Formula	Space group	Method	B_0 [GPa]
ScRh4In3	R-3m	MACE-MPA-0 (machine-learned potential)	142
O1-NiO2	P-3m1	rVV10	79
In₄GaP₅	I-4, no. 82	DFT-PBEsol	70
La₂S₂HF	P-6m2, no. 187	DFT-r2SCAN	88